tetragonal BiOBr (space group P4/nmm), -3% biaxial strain in the (001) plane / PET-OMAD-S+D3(BJ) (machine-learned potential) (remark: doubtful: it relaxed to a cell whose proportions differ from the given one's by over 8%) / elastic strain energy 16.09 meV per atom / average in-plane stress (tensile positive) -4.352 GPa
C2O4Si (space group C2/c) / r²SCAN+rVV10 (remark: doubtful) / CBM effective mass 3.12 m0